First-principles data

melt-quenched amorphous InGaZnO<sub>4</sub> (quench rate 270 K/ps), O atom (bonded to 3 In; 2.98 Å from the defect) at an O vacancy (charge 0; the missing O was bonded to 2 In and 2 Zn; nearest metals Zn at 1.5 Å, Zn at 1.9 Å, In at 1.9 Å, In at 2.4 Å and Ga at 3.5 Å)
functional: r²SCAN
remark: not checked against measurements; a learned potential made the glass; with the core hole its sign may differ
ΔE<sub>B</sub>(O 1s, initial state) with respect to the pristine-film O average: -0.47 eV
initial-state O 1s core-level shift (CLS) from the same atom's binding energy in the pristine structure: 0.13 eV